DFT results

[QSGW] AlTaO4 (Cmcm): computed band gap = 7.02 eV
[WC] Cu2Se (P-3m1) (remark: doubtful): mean Fermi velocity = 4.600 10⁵ m/s
[GAM] Cs2K2Se4Zr (C222, #21): mean electron mass = 0.54 electron masses
[HSE12s] Po3AsP (P2/c): computed band gap = 0.00 eV